DFT results

PBE0-D3(BJ)//ωB97X-D3(BJ) run on SnCl(OH) + Cl channel of gas-phase SnCl2(OH) dissociation (remark: not checked against measurements) finished: bond dissociation energy at 0 K = 1.85 eV
r2SCAN+rVV10 run on planar-constrained hexagonal h-AlN with 33.3% of the cations replaced by Gd, film constrained in plane to the (0001) net of the wurtzite phase, equibiaxial strain +1%, alloy modeled by one Al32Gd16N48 SQS (remark: not checked against measurements) finished: energy relative to the wurtzite film = 327.1 meV per formula unit
RPBE//r2SCAN+rVV10 run on bare NiO(100), etch step *Ni + *OH + HCl(g) → *Ni-Cl + H2O(g) (HCl turning OH into H2O; once the site has reacted with 1 HCl), 1.38 nm² cell (remark: not checked against measurements; a barrierless path may exist; no Hubbard U) finished: activation barrier (from the adsorbed state) = 0.44 eV, transition-state energy (relative to the separated reactants) = 0.42 eV, reverse barrier (from the adsorbed products) = 0.25 eV
r²SCAN run on zinc-blende AlAs (F-43m), Ge on Al's site, in its lowest form at each charge (remark: not checked against measurements) finished: relaxation volume (charge 0) = 5.2 Å³, slope of the formation energy with tensile biaxial strain in the (001) plane (charge 0) = -26 meV/%, slope of the formation energy with tensile strain under uniaxial stress along [110] (charge 0) = -13 meV/%
PBEsol on HSE06 geometries run on monoclinic HfO2 (P21/c), Ti on Hf's site next to interstitial H, charge 0, spin 1/2, about C1 symmetry, nucleus: Hf with 7 O at 2.05 to 2.25 Å, 3.4 Å from the atom with the most spin finished: net spin on the atom (in its Voronoi cell) = 0.003 electrons
transition-state theory with Eckart tunneling on ωB97M-V//ωB97X-D3(BJ) run on gas-phase reaction Ru(C2H5)Cp(CO) + Si(OH)2(OSiH3)2 → RuH(OSi(OH)(OSiH3)2)(C2H5)Cp(CO), second reactant: a molecular model of a geminal silanol; surface modeled: silica (remark: not checked against measurements) finished: log10 of the reaction probability per collision (100 °C, high-pressure limit) = -16.8, log10 of the reaction probability per collision (200 °C, high-pressure limit) = -14.9, log10 of the reaction probability per collision (300 °C, high-pressure limit) = -13.7, log10 of the reaction probability per collision (400 °C, high-pressure limit) = -12.8
rev-vdW-DF2 run on Al2O3(0001) (α phase, clean surface), ordered monolayer of the thiol C12H23F3S (R-SH → RS* + H*, R = 12,12,12-trifluorododecyl, H* on a surface anion), areal density 2.56 nm⁻², 1-molecule supercell (remark: this kind of calculation missed its lab check; such changes were mostly too negative) finished: change in work function on coating (the step in the vacuum level, with no band bending) = 1.32 eV
ωB97M-V//ωB97X-D3(BJ) run on the gas-phase ion-pair formation e⁻ + TaCl4(OMe) → TaCl3(OMe)⁺ + Cl⁻ + e⁻ (remark: not checked against measurements) finished: thermochemical threshold energy at 0 K = 6.73 eV
optB88-vdW//rev-vdW-DF2 run on AlH2Cl adsorbed on Cu(111) (remark: the same calculation in rev-vdW-DF2 missed its lab check on binding energies) finished: harmonic free energy of adsorption at 10 Pa (200 °C) = -0.29 eV, harmonic free energy of adsorption at 10 Pa (300 °C) = -0.04 eV, harmonic free energy of adsorption at 10 Pa (400 °C) = 0.21 eV
PBEsol on rescaled r2SCAN geometries run on tetragonal Ti-Al compound TiAl (P4/mmm), free-standing (111) slab, 0.92 nm thick,, slab of 4 atomic layers, Miller indices based on the 4-atom cell (remark: not checked against measurements) finished: excess energy over the bulk crystal (0 K) = 0.408 eV/atom, excess energy per nominal surface area (0 K) = 1.91 J/m²
GGA-PBEsol run on polar orthorhombic (Pca21) ZrO2 with Ca on 6.25% of the cation sites and compensating vacancies on 3.12% of the O sites, zero stress, one Zr30Ca2O62 special quasirandom structure (SQS) (remark: not checked against measurements; the polar phase is strongly distorted) finished: calculated band gap (counting any defect levels) = 3.72 eV
HSE06 on r2SCAN+rVV10 geometries run on 5-layer stack of WS2 in AbA BaB CbC BcB CbC stacking, sites labeled bottom to top, uppercase for anions and lowercase for cations (remark: not checked against measurements) finished: valence band maximum relative to the vacuum above (at Γ) = -5.512 eV, share of the valence band maximum on layer 1 from the bottom = 9 %, share of the valence band maximum on layer 2 from the bottom = 35 %, share of the valence band maximum on layer 3 from the bottom = 35 %, share of the valence band maximum on layer 4 from the bottom = 18 %, share of the valence band maximum on layer 5 from the bottom = 3 %